Calculated properties

According to HSE06 hybrid DFT, a thin (110)-oriented layer of Zn2AuZr (ca. 9 Å thick) has a calculated bandgap of 0.0 eV. According to vdW-DF-cx, AgPd3(111) (space group Pm-3m, no. 221) (4.5 Å slab) has a calculated bandgap of 0.0 eV.